Computed values

DFT-r2SCAN predicts that an O atom (bonded to 1 In and 2 Ga; to 1 In and 3 Ga without the defect; 3.28 Å from the defect) at interstitial H (charge -1; as a hydroxyl; nearest metals In at 2.5 Å, In at 2.7 Å, Ga at 2.9 Å, In at 3.0 Å and Ga at 3.0 Å) in low-density a-InGaZnO4 (ρ = 5.53 g/cm³) (remark: such values missed their lab check; a learned potential made the glass; it may ionize in a larger cell; metals trap two of the electrons, and in HSE06 such forms are almost never as stable as charge +1) has a C_Q(¹⁷O) of 4.12 MHz and an EFG asymmetry parameter η of 0.84.